Simulation summary

We ran r²SCAN with independent particles and HSE06's gap, where absorption reaches 1 per μm on orthorhombic K2CuSb in Cmcm, No. 63 (gap: HSE06, wavelength: 589, thickness: 500) (remark: by direct transitions alone, 0.46 eV above the indirect gap) and found that its photon energy at α = 1 × 10⁴ cm⁻¹ is 2.21 eV. When monoclinic Lu2O2(O2) in C2/m, No. 12 (temperature: 300, mass of: O, mass: 175.0) is calculated with Boltzmann equation in r²SCAN, with O's mass set to 175, the κl,avg (300 K, BTE, r2SCAN, mass of one element modified) is 9.01 W m-1 K-1, the largest principal value of the r2SCAN BTE lattice thermal conductivity tensor at 300 K with the mass of one element artificially altered is 9.65 W m-1 K-1, the lowest directional κL at 300 K (r2SCAN, phonon BTE, mass of one element altered) is 8.29 W m-1 K-1, the ratio of maximum to minimum directional lattice thermal conductivity at 300 K from the Boltzmann transport equation with r2SCAN and an altered atomic mass for one element is 1.16, the orientationally averaged lattice thermal conductivity κl at 300 K with monoisotopic elements and mass substitution on one species (Peierls–Boltzmann equation, r2SCAN) is 9.03 W m-1 K-1 and the mean relative phonon linewidth at 300 K (BTE, r2SCAN, one element's mass changed) is 1.09 %.